Calculated properties

crystal & system & theory & mean bond length ⟨r⟩ of the stretching bonds [angstrom] & interatomic force constant along the bond axis, from the Cartesian Hessian [eV/Å²] & H···O hydrogen bond distance [angstrom] \\
\hline
α-cristobalite SiO$_{2}$(101) with a single-silanol density of 4.9 nm⁻² & band of the O-H stretch of weakly hydrogen-bonded OH bonded to Ga and Si (one mode per cell) at the reacting site before the step Ga-O-H* + HfCl4 → Ga-O-HfCl3* + HCl (earlier: GaMe3 binds at O-H and loses Me as CH4, then H2O replaces the grafted group's Me with OH, releasing CH4 (twice)), 1.6 nm² cell & r2SCAN+rVV10 & 0.973 & 45.3 & 2.49 \\